{"compound": "platinum tetrafluoride", "space_group": "Fdd2, #43", "system": "(010) face, film thickness 9.6 Å", "method": "optB88-vdW", "E_vac − EF [eV]": 8.19}